Computed values

K2Pt3Pb (R-3m) was studied in a learned potential, on a structure that the potential relaxed and DFT didn't, where its mean atomic volume of the structure optimised with a machine-learned potential and not with DFT equals 26.46 Å3/atom, its E_f (MLIP energy and geometry, not DFT-relaxed) equals 0.056 eV per atom and its ΔE_MLIP vs. competing phases (MLIP-relaxed, not DFT-relaxed) equals 227 meV atom⁻¹.
BaBeSb2 (P4/nmm) was studied in a learned potential, on a structure that the potential relaxed and DFT didn't, where its mean atomic volume of the structure optimised with a machine-learned potential and not with DFT equals 27.43 Å3/atom, its E_f (MLIP energy and geometry, not DFT-relaxed) equals -0.610 eV per atom and its ΔE_MLIP vs. competing phases (MLIP-relaxed, not DFT-relaxed) equals 37 meV atom⁻¹.
Within a learned potential, on a structure that the potential relaxed and DFT didn't, LiFeAlGe (F-43m) is found to have a mean atomic volume of the structure optimised with a machine-learned potential and not with DFT of 12.56 Å3/atom, an E_f (MLIP energy and geometry, not DFT-relaxed) of -0.125 eV per atom and a ΔE_MLIP vs. competing phases (MLIP-relaxed, not DFT-relaxed) of 156 meV atom⁻¹.
Ba3Ge (Pnma) was studied in a learned potential, on a structure that the potential relaxed and DFT didn't, where its mean atomic volume of the structure optimised with a machine-learned potential and not with DFT equals 45.13 Å3/atom, its E_f (MLIP energy and geometry, not DFT-relaxed) equals -0.370 eV per atom and its ΔE_MLIP vs. competing phases (MLIP-relaxed, not DFT-relaxed) equals 69 meV atom⁻¹.